Task: estimate the G0W0 from r2SCAN (with r2SCAN's spin-orbit coupling added) result for Cd$_3$BeS$_4$ in I$\bar{4}$2m, No. 121.
Answer: calculated direct bandgap E$_g$,dir (G0W0 with SOC) 3.03 eV and calculated offset of the smallest direct gap above the band gap in G0W0 with SOC 0.00 eV

Task: estimate the DFT-r2SCAN result for MgB$_2$C$_2$ in Pnnm, No. 58.
Answer: phononic thermal conductivity κ$_{ph}$ parallel to the crystallographic a axis at 300 K from the BTE at the r2SCAN level 52.13 W/m-K, component of the lattice thermal conductivity tensor along b at 300 K (DFT-r2SCAN, BTE) 12.38 W/m-K, κ$_L$ along c at 300 K (r2SCAN-BTE) 82.26 W/m-K, MFP below which phonons contribute 50% of κ$_{lat}$ at 300 K (r²SCAN, BTE) 22.0 nm, Tr(κ$_L$)/3 of the isotopically pure material at 300 K (BTE, r2SCAN functional) 56.28 W/m-K and four-phonon contribution to the total scattering rate of heat-carrying phonons at 300 K (BTE, r2SCAN) 4.3 %

Q: What does DFT-r2SCAN give for Ag$_2$InGaO$_4$ in C2/m, No. 12?
A: The density is 7.23 g/cm3, the energy relative to competing phases is 28 meV atom⁻¹ and the cohesive energy (E$_{coh}$) is 4.10 eV per atom.

Task: estimate the DFT-r2SCAN result for Ti$_3$Ge in I$\bar{4}$, No. 82.
Answer: E$_{form}$ -0.49 eV per atom

Task: estimate the DFT-r2SCAN result for CaLaCrMoO$_6$ in Pc, No. 7.
Answer: density 5.92 g/cm3, energy relative to competing phases 45 meV atom⁻¹ and cohesive energy (E$_{coh}$) 6.09 eV per atom

Task: estimate the DFT-r2SCAN result for GaAl$_2$N$_3$ in Cm, No. 8.
Answer: phononic thermal conductivity κ$_{ph}$ parallel to the crystallographic a axis at 300 K from the BTE at the r2SCAN level 110.27 W/m-K, component of the lattice thermal conductivity tensor along b at 300 K (DFT-r2SCAN, BTE) 156.20 W/m-K, κ$_L$ along c at 300 K (r2SCAN-BTE) 116.45 W/m-K, MFP below which phonons contribute 50% of κ$_{lat}$ at 300 K (r²SCAN, BTE) 622.1 nm, Tr(κ$_L$)/3 of the isotopically pure material at 300 K (BTE, r2SCAN functional) 134.66 W/m-K and four-phonon contribution to the total scattering rate of heat-carrying phonons at 300 K (BTE, r2SCAN) 2.0 %

Task: estimate the DFT-r2SCAN result for Hf$_2$O in Pnnm, No. 58.
Answer: RMS Fermi velocity v$_F$,rms 4.94 10⁵ m/s, plasma frequency along the a axis 3.69 eV, b-axis plasma frequency 3.21 eV and ω$_p$,c 2.47 eV

Q: What does Boltzmann equation in r2SCAN+U, with Zn's mass set to 24 give for ZnFe2O4 in Imma (temperature: 300, grain: 50, mass of: Zn, mass: 24.0) (remark: without scattering by spins)?
A: The r2SCAN+U Boltzmann-transport lattice thermal conductivity κ$_{lat}$ at 300 K, averaged over x, y and z, with the mass of one element artificially changed is 16.81 W/m-K, the lattice thermal conductivity along the most conductive direction at 300 K from the Boltzmann transport equation (r2SCAN+U, atomic mass of one element changed) is 18.08 W/m-K, the lattice thermal conductivity along the least conductive direction at 300 K (BTE, r2SCAN+U, atomic mass of one element modified) is 15.86 W/m-K, the ratio of κ$_{ph}$ in the most conductive direction to that in the least conductive at 300 K with one element assigned a different mass (BTE, r2SCAN with Hubbard U) is 1.14, the directionally averaged lattice thermal conductivity of the isotopically pure crystal at 300 K from the Boltzmann transport equation using r²SCAN+U, with an altered atomic mass for one element is 16.88 W/m-K and the a-axis lattice thermal conductivity at 300 K (BTE, r2SCAN+U, atomic mass of one element modified) is 18.08 W/m-K.

Q: What does r2SCAN+rVV10 give for a (10$\bar{1}$7) slab of YSb$_3$Te$_6$ in R3m, No. 160?
A: The surface energy is 0.49 J m-2.

Q: What does DFT-HSE06 give for AgCd2InS4 in Cm?
A: The lattice contribution to the a-axis thermal conductivity at 300 K (HSE06 + BTE) is 1.97 W/m-K, the κ$_{lat}$ along the b axis at 300 K from the phonon Boltzmann equation in HSE06 is 2.66 W/m-K, the lattice thermal conductivity along the c axis at 300 K (BTE, HSE06) is 2.05 W/m-K, the MFP below which phonons contribute 50% of κ$_{lat}$ at 300 K (HSE06, BTE) is 40.5 nm, the direction-averaged LTC in the isotopically pure limit at 300 K (phonon BTE at the HSE06 level) is 2.24 W/m-K and the fraction of the scattering of heat-carrying phonons arising from four-phonon (4ph) processes in an HSE06 Boltzmann transport calculation at 300 K is 29.6 %.

Q: What does Meep, on r2SCAN give for Y$_6$Co$_2$In in Immm, No. 71?
A: The extinction ratio of the wire grid at 365 nm is 24.3 dB and the wire-grid transmittance T at λ = 365 nm is 66 %.

Q: What does r2SCAN+rVV10 give for La$_4$GeTe$_3$ in Pm$\bar{3}$m, No. 221?
A: The volume is 33.0 Å3/atom.

Task: estimate the DFT-r2SCAN result for TiTaN in P4/nmm.
Answer: hyperbolic window width ΔE 0.00 eV, C* 14, CIE L* 80, a* (CIE 1976 L*a*b*) 4, colour coordinate b* 13 and smallest principal value of ħω_p 2.70 eV

Q: What does DFT-r2SCAN give for Cs2AgNbSe4 in Fddd?
A: The E$_{form}$ is -1.15 eV per atom.

Task: estimate the r2SCAN+rVV10 result for Sr$_2$Bi$_2$O$_2$Se$_3$ in C2/m, No. 12.
Answer: density 6.56 g/cm3, energy relative to competing phases -42 meV atom⁻¹ and cohesive energy (E$_{coh}$) 4.25 eV per atom

Task: estimate the DFT-r2SCAN result for a (013) slab of Ca$_2$PdZn$_2$ in Immm, No. 71.
Answer: work function Φ 3.07 eV

Q: What does rev-vdW-DF2 give for HfSBr in Pmmn, No. 59?
A: The E$_{form}$ is -1.52 eV per atom.

Q: What does r2SCANh give for SrNb$_6$O$_{16}$ in Cm, No. 8?
A: The electronic part of the relative permittivity (ε$_{el}$) is 4.85, the lowest optical phonon frequency ω$_{opt}$(Γ) is 64 cm⁻¹ and the highest Γ-point phonon frequency including LO–TO splitting is 958 cm⁻¹.

Q: What does DFT-r2SCAN give for ScV$_2$Al$_4$ in I4/mmm, No. 139?
A: The intermediate-to-maximum principal plasma frequency ratio is 1, the solar absorptance α$_s$ (flat surface) is 48 %, the visible light transmittance of a film 10 nm thick is 18 %, the plasmonic quality factor −ε$_1$/ε$_2$ at 633 nm is 0.00, the 633 nm reflectivity is 52 % and the reflectance difference between polarizations at 633 nm is 5 points.

Task: estimate the DFT-r2SCAN result for a (01$\bar{1}$2) slab of Nb$_{13}$Pd$_3$ in R$\bar{3}$m, No. 166.
Answer: surface energy 2.22 J m-2

Task: estimate the DFT-HSE06 result for NaCuTe in P4/nmm, No. 129.
Answer: calculated bandgap 1.68 eV

Task: estimate the Eliashberg theory (on r2SCAN's linear response, with PBEsol's spin-orbit correction) result for Y$_2$RuOs$_3$ in P6$_3$/mmc, No. 194.
Answer: Sommerfeld coefficient γ (r2SCAN, SOC-corrected where applicable) 30.16 mJ/(mol K²), anisotropic Eliashberg Tc with the r2SCAN functional (incl. SOC correction, if any) 10.6 K, EPC constant λ (r2SCAN, SOC-corrected where applicable) 1.06, r2SCAN superconducting transition temperature from isotropic Eliashberg theory including any spin-orbit correction 9.8 K, relative spread of the superconducting gap over the Fermi surface (r2SCAN, with any SOC correction) 38 % and intrinsic London penetration depth from r²SCAN, with any correction for spin-orbit coupling 82 nm

Task: estimate the r2SCAN, with HSE06's ε∞ result for marcasite LiO$_2$.
Answer: highest Γ-point phonon frequency including LO–TO splitting 1247 cm⁻¹ and Δn(0) 0.813

Task: estimate the DFT-r2SCAN result for Ni$_7$PdSi$_8$ in P$\bar{1}$, No. 2.
Answer: shear modulus 84 GPa and Young modulus 219 GPa